Formula  Space group  System  Theory  Remark  Formation energy [eV]
Pt3In  P63/mmc  neutral Pt antisite on the In site, 24-atom simulation cell, In-rich chemical potentials  PET-OMat-S (machine-learned potential)  -  2.11
Zr3IrRhNiAl3  P3  neutral Zr antisite on the Al site, 27-atom supercell, referenced to the pure elements  r²SCAN+SOC  doubtful: it includes the strain energy of another functional's geometry  1.51
AgTl3Te2  P21/c  neutral Te antisite on the Tl site (8-fold site), 24-atom supercell, referenced to the pure elements  PET-OMAD-S (machine-learned potential)  -  1.01
ZrRuPdGa  I-4m2  neutral Ru antisite on the Pd site, 32-atom supercell, referenced to the pure elements  r²SCAN+rVV10  -  0.20
K2NaI3  Immm  neutral missing Na atom, 30-atom supercell, referenced to the pure elements  SevenNet-l3i5 (machine-learned potential)  -  1.86
Zr6C5  C2/m  neutral missing C atom (site 3 of 3), 33-atom simulation cell, C-rich chemical potentials  DFT-HSE06  doubtful: it includes the strain energy of another functional's geometry  1.97
Pt5Zn6  Immm  neutral O interstitial, 33-atom simulation cell, Zn-rich chemical potentials  GAM  doubtful: it includes the strain energy of another functional's geometry  0.10
HBiSe2O6  Cmc21  neutral Bi antisite on the Se site (site 2 of 2), 60-atom supercell, referenced to the pure elements  rVV10  -  0.39
HgO  C2/c  neutral O vacancy, 36-atom cell, Hg-rich  DFT (LDA)  doubtful: it includes the strain energy of another functional's geometry  0.53
LiSr3TaO6  R-3c  neutral missing Ta atom, 44-atom supercell, referenced to the pure elements  AM05  doubtful: it includes the strain energy of another functional's geometry  16.73
angelellite (Fe4As2O11)  P-1  neutral Fe vacancy (site 2 of 2), 34-atom cell, from the pure elements  optB88-vdW  not the ground state; doubtful: it includes the strain energy of another functional's geometry  3.85
La2Pt3AgSi4  P-4m2  neutral Si antisite on the Pt site (5-fold site), 40-atom supercell, referenced to the pure elements  DFT-HSE06  doubtful: it includes the strain energy of another functional's geometry  2.13
Sr2Mg3GaSn4  P-4m2  neutral Sn vacancy (site 3 of 3), 30-atom cell, from the pure elements  BEEF-vdW  doubtful: it includes the strain energy of another functional's geometry  0.69
Cd6S5Se  R3  neutral S self-interstitial, 24-atom supercell, referenced to the pure elements  DFT-PBEsol  -  1.33
Co8NiB2Si4  I-42m  neutral Co-on-B antisite, 30-atom cell, from the pure elements  DFT-r2SCAN  doubtful  1.79
Mo5CuAl2  P-4m2  neutral Al antisite on the Mo site (next to 4 Al, 2 Cu and 8 Mo), 32-atom supercell, referenced to the pure elements  DFT-r2SCAN  -  -0.73